Computed values

Formula & Space group & System & Functional & Result \\
\hline
Al1 Pb1 Pd1 & F$\bar{4}$3m & - & r2SCAN & density of states within about 0.4 eV of the Fermi energy 0.321 states/eV per atom \\
Cu1 Sc1 Zr4 & P4/mmm & (101)-oriented surface, 12.3 Å thin film & PBEsol & density of states within about 0.2 eV of the Fermi energy 1.200 states/eV per atom \\